Simulation summary

triclinic Cu$_{8}$Ti$_{15}$SiO$_{40}$ (P1, #1) was studied in DFT (r2SCAN), where its average volume per atom equals 10.4 Å3/atom.
CuGa5O8 (F-43m) was studied in hybrid DFT (HSE06), where its average volume per atom equals 10.3 Å3/atom.
Within r²SCAN+D4, orthorhombic BiO(NO$_{3}$) (Pcca, #54) is found to have an average volume per atom of 12.3 Å3/atom.
monoclinic HgAu$_{2}$SnSe$_{3}$S (Cm, #8) was studied in r²SCAN+rVV10, where its average volume per atom equals 26.0 Å3/atom.
tetragonal Ru$_{2}$Be$_{2}$Ga (I4/mmm, #139) was studied in DFT (r2SCAN), where its average volume per atom equals 11.4 Å3/atom.
monoclinic TaCo$_{2}$B$_{2}$ (C2/m, #12) was studied in DFT (r2SCAN), where its average volume per atom equals 9.7 Å3/atom.
monoclinic Cu$_{3}$AsSeS$_{3}$ (Cm, #8) was studied in DFT (r2SCAN), where its average volume per atom equals 18.9 Å3/atom.
orthorhombic Sc$_{3}$IrO$_{7}$ (C222$_{1}$, #20) was studied in DFT (r2SCAN), where its average volume per atom equals 11.2 Å3/atom.
La28FePd11 (Cm) was studied in DFT (r2SCAN), where its average volume per atom equals 30.8 Å3/atom.
trigonal TiNb$_{3}$Sn$_{2}$C$_{2}$ (P3m1, #156) was studied in DFT (r2SCAN), where its average volume per atom equals 15.7 Å3/atom.
CeCuAsN (P4/nmm) was studied in DFT (r2SCAN), where its average volume per atom equals 16.8 Å3/atom.
Within DFT (r2SCAN), rhombohedral BaPb$_{2}$Bi$_{2}$ (R$\bar{3}$m, #166) is found to have an average volume per atom of 38.9 Å3/atom.